Calculated properties

reaction H2* + I* → HI* + H* on Al-terminated D023-ZrAl3(110) by rev-vdW-DF2 → length of the breaking H-H bond at the TS 1.35 Å, forming H-I bond distance at the TS 1.75 Å, absolute value of the transition-state imaginary frequency, frozen slab 608 cm⁻¹, transition-state net Bader charge of the adsorbate -0.81 e, change in forward activation energy on including zero-point energy -0.06 eV
reaction H2* → 2 H* on Cl-precovered (5.6 nm⁻²), Al-terminated RuAl(100), slab cell with a surface area of 1.07 nm² by rev-vdW-DF2 (remark: the search may have missed a lower arrangement of the layer) → length of the breaking H-H bond at the TS 1.11 Å, absolute value of the transition-state imaginary frequency, frozen slab 1290 cm⁻¹, transition-state net Bader charge of the adsorbate -0.55 e, change in forward activation energy on including zero-point energy -0.07 eV